Within HSE, H replacing Se (H_Se) in orthorhombic GeAsSe (Pnna, no. 52) (with the pure elements as reservoirs) (remark: not checked against measurements) is found to have a defect formation energy with E_F halfway between the VBM and CBM of 1.93 eV, a preferred defect charge q with the electron chemical potential at mid-gap of 0.00 e, a formation energy at the VBM for charge state +1 of 0.82 eV, a formation energy at the VBM for charge state 0 of 1.93 eV and a formation energy at the VBM for charge state -1 of 3.24 eV. an O vacancy in amorphous In-Ga oxide (In:Ga = 2:1) (mean over samples) was studied in r²SCAN (remark: a learned potential made the glass; not checked against measurements), where its long-range migration enthalpy E_m from the ground-state site, q = +2 equals 1.26 eV. Within r2SCAN+rVV10 on rev-vdW-DF2 geometries, an ordered monolayer of the phosphonic acid C18H39O3P (R-PO(OH)2 → RPO3H* + ½ H2, R = octadecyl) on clean molybdenum (110) surface (3.58 molecules per nm², 1 per cell) (remark: this kind of calculation missed its lab check; such changes were mostly too negative) is found to have a ΔΦ of -1.95 eV. The reaction [C5H14NSi]* + HfCp2Me2 → Me* + [C5H14NSi]Hf(C5H5)2Me* (HfCp2Me2 = bis(cyclopentadienyl)dimethylhafnium) at a full inhibitor layer of (dimethylamino)trimethylsilane (bound by SiMe3(NMe2) → SiC5H14N* + ½ H2; 2.0 per nm²) on pristine W(110) (1.48 nm² cell, gas at 10 Pa) was studied in transition-state theory on r2SCAN+rVV10 (remark: not checked against measurements; from a constrained structure, not a true saddle; with estimated vibrations), where its Arrhenius activation energy of the surface reaction starting from the adsorbed state at 250 °C equals 1.73 eV, its base-10 logarithm of the Arrhenius A factor for reaction from the adsorbed precursor state in s⁻¹ at 250 °C equals 10.0, its log10 of the first-order rate constant for reaction of the adsorbed species, in s⁻¹, at 250 °C equals -6.6 and its log10 of the one-way (forward) rate per site in s⁻¹ at 250 °C, with no reverse reaction equals -15.1. layered hexagonal (held flat) GaN with Sc on 66.7% of the cation sites (stress-free, one quasi-random Sc32Ga16N48 cell) was studied in HSE06 on r2SCAN+rVV10 geometries (remark: this method missed its lab check), where its theoretical band-gap energy (counting any defect levels) equals 2.25 eV. Within PBE0-D3(BJ)//ωB97X-D3(BJ), the gas-phase dissociation SiPh(OMe) → Si(OMe) + Ph (remark: not checked against measurements) is found to have a bond dissociation energy (BDE) at 0 K of 3.58 eV. Within PBE0-D3(BJ)/SMD//B3LYP-D4, Si–N bond cleavage in SiF3-NHSiH3 (a silicon nitride cluster model) by HF2⁻ with NH4⁺ in aqueous solution (3 further explicit waters, etchant at 1 mol/L, its parts already together, associative path) (remark: this method missed its lab check; rough, as its top isn't a saddle; ωB97M-V's Si-N barriers are far below those from measured etch rates) is found to have a largest free energy barrier at 25 °C measured from the reactants or any preceding minimum of 32.2 kJ/mol and a log10 of the Eyring rate constant per bond (s⁻¹) at 25 °C and 1 M preassociated etchant of 7.2. Within r²SCAN, an O atom (bonded to 3 In and 1 Zn; 3.00 Å from the defect) at interstitial H (charge -1; as H on metal; nearest metals In at 1.9 Å, In at 1.9 Å, Zn at 2.8 Å, Zn at 2.9 Å and In at 3.1 Å) in amorphous In-Zn mixed oxide with a molar In-to-Zn ratio of 5:1 (remark: such values missed their lab check; a learned potential made the glass; usually not the lowest form at this charge; includes a lasting rearrangement of the glass) is found to have a ¹⁷O C_Q of -1.76 MHz and an electric field gradient asymmetry parameter of 0.77. the reaction Ti(CH3CH(CH3)O)2* → Ti(CH3CH(CH3)O)(CH3C(CH3)O)* + H* on Si-terminated C49-TiSi2(021) (axes a < c < b) was studied in harmonic transition-state theory on r2SCAN+rVV10//rev-vdW-DF2 (remark: the same calculation in rev-vdW-DF2 missed its lab check on barriers; the surface itself rearranges; the barrier may be too low, as DFT didn't follow the whole path; the saddle is mainly another motion than the bond's breaking), where its base-10 logarithm of the forward reaction rate constant in s⁻¹ at 200 °C equals 0.8, its base-10 logarithm of the forward reaction rate constant in s⁻¹ at 300 °C equals 2.8, its base-10 logarithm of the forward reaction rate constant in s⁻¹ at 400 °C equals 4.2 and its log10 of the backward rate constant in site⁻¹ s⁻¹ at 300 °C and unit coverages equals -2.4. An O atom (bonded to 2 Ga and 1 Zn; 3.22 Å from the defect) at interstitial H (charge -1; as H on metal; nearest metals In at 1.8 Å, In at 2.3 Å, Ga at 3.2 Å, Zn at 3.5 Å and Ga at 3.5 Å) in amorphous InGaZnO4 of low density (5.53 g/cm³) was studied in r²SCAN (remark: such values missed their lab check; a learned potential made the glass; usually not the lowest form at this charge), where its ¹⁷O C_Q equals 5.19 MHz and its electric field gradient asymmetry parameter equals 0.47. O vacancy in the vicinity of the a-SiO2/a-Al2O3 interface (2.6 Å into the amorphous Al2O3 from interface 1, at a site bonded to 3 Al) was studied in TASK (remark: one site in one model; not converged with the cell's size; the same calculation in HSE06 missed its lab check), where its (0/-2) charge transition level above the a-Al2O3 VBM equals 5.00 eV. Interstitial H (H_i) in rutile TiO2 (P4_2/mnm, no. 136) was studied in HSE (remark: not checked against measurements), where its PL band width W(300 K) for hole capture by the 0 state equals 0.63 eV. Ru replacing Ga (Ru_Ga) in GaAs (charge +1) was studied in r²SCAN, where its off-centre shift of ruthenium relative to the lattice site equals 0.00 Å. Within r²SCAN, oxygen vacancy near the interface of silicon (001) with HfO2 (2.6 Å into the amorphous HfO2 from interface 2, the lower (001) face of Si against HfO2, at a site bonded to 3 Hf) (remark: one site in one model; shallow levels aren't counted; a lower structure may be missing) is found to have a q for all E_F within the Si band gap of 2 e. Within r²SCAN, an O atom (bonded to 4 In at 2.19 to 2.30 Å) in amorphous In-Ga-Zn oxide (In:Ga:Zn = 10:1:1) (defect-free, quenched sample 3) (remark: such values missed their lab check; a learned potential made the glass) is found to have a ¹⁷O C_Q of 2.61 MHz and an electric field gradient asymmetry parameter of 0.56. The etch step (*O)3SiCl + HF(g) → (*O)3SiF + HCl(g) (HF replacing Cl) on α-cristobalite SiO2(101) slab terminated by 4.9 single Si–OH groups per nm² of surface (1.63 nm² cell) was studied in r2SCAN+rVV10 (remark: not checked against measurements), where its adsorption energy of the pre-reaction complex (negative if exothermic) equals -0.72 eV, its E_rxn (non-interacting products minus non-interacting reactants) equals -0.53 eV, its energy of reaction from infinitely separated reactants to surface-bound products prior to desorption equals -0.87 eV and its desorption energy E_des of the volatile product equals 0.34 eV. A pair of substitutional tantalum (replacing copper) and interstitial boron atoms in cubic Cu (Fm-3m, no. 225) (108-site supercell, 2.44 Å apart, sharing 3 host neighbours, B beside 6 Cu) was studied in r²SCAN, where its closest B-Cu contact equals 1.94 Å. adsorbed layer of C atoms on Ru(0001) (1.02 nm² cell) was studied in RPBE//rev-vdW-DF2, where its mean reaction energy per adsorbate for forming the adlayer from CH4(g) and H2(g), at 13.8 nm⁻² equals 2.79 eV and its mean reaction energy per adsorbate for forming the adlayer from CH4(g) and H2(g), at 15.7 nm⁻² equals 3.03 eV. Within rev-vdW-DF2, a 4-atom Au cluster on graphene (unreacted with the surface) (remark: the same calculation in r2SCAN+rVV10 missed its lab check) is found to have an energy of the heaped or upright form less the flat-lying form of -0.47 eV. Fe replacing Si (Fe_Si) in alpha-Si3N4 (on the 6c site with 4 N neighbours at a mean 1.74 Å) was studied in r²SCAN, where its nearest-neighbour Fe–N distance, charge state +2 equals 1.76 Å, its iron displacement from the lattice site in the +2 charge state equals 0.14 Å, its nearest-neighbour Fe–N distance, charge state 0 equals 1.83 Å, its iron displacement from the lattice site in the 0 charge state equals 0.05 Å, its nearest-neighbour Fe–N distance, charge state -1 equals 1.89 Å and its iron displacement from the lattice site in the -1 charge state equals 0.06 Å. an adlayer of SiF on Si-terminated tetragonal WSi2(112) (1.24 nm² cell) was studied in rev-vdW-DF2, where its work function for an areal density of 0.8 adsorbates per nm² equals 4.75 eV, its average Bader charge per adsorbate at a coverage of 0.8 nm⁻² equals -0.06 e, its work function for an areal density of 9.6 adsorbates per nm² equals 6.31 eV, its average Bader charge per adsorbate at a coverage of 9.6 nm⁻² equals 0.01 e and its work function for an areal density of 10.5 adsorbates per nm² equals 6.40 eV. Within rev-vdW-DF2, cyclo[CH(SiCl)CHCHCHCH] adsorbed on Ni/Si-terminated NiSi(010) (axes b < a < c) is found to have a longest intra-adsorbate C-C bond length of 1.55 Å. Within r2SCAN-D4/SMD//B3LYP-D4, the aqueous cleavage of the Al-O bond of Al(OH)2(H2O)-OSi(OH)3 (a cluster model of a silicate of Al) by HO2⁻ (keeping its O-O bond) (3 further explicit waters, etchant at 1 mol/L, a path on which the metal first binds the new group) (remark: this method missed its lab check; the change with temperature is unreliable; the metal has fewer neighbors than in many solids, so may react far more easily than its film; the metal may hold too few waters; ωB97M-V's barriers on metals are below measured ones; forms with a further bridge, which can be much lower, were left out) is found to have a log10 of the Eyring rate constant per bond (s⁻¹) at 80 °C and 1 M etchant of 4.4. Within r2SCAN+rVV10, an isolated slab with 6 metal-atom layers built from bulk ferroelectric Pca21 HfO2 in the (010) orientation (polar axis c, with 1 × (O replaced by NH) on each face per 26 Å² cell) (remark: not checked against measurements; sensitive to the arrangement of H; the k-mesh can miss a band edge) is found to have an electron affinity from the bulk CBM, averaged over both surfaces of 2.00 eV.